Calculated properties

According to r²SCAN, a Zn atom (bonded to 4 O; 2.90 Å from the defect) at interstitial H (charge -1; as a hydroxyl; nearest metals Ga at 2.3 Å, Zn at 2.4 Å, Ga at 2.5 Å, Ga at 2.5 Å and Zn at 2.7 Å) in amorphous Ga-Zn-O with Ga:Zn = 2:1 (remark: such values missed their lab check; a learned potential made the glass; metals trap two of the electrons; includes a lasting rearrangement of the glass) has a quadrupole coupling C_Q of ⁶⁷Zn of -30.0 MHz and a field-gradient asymmetry η of 0.29.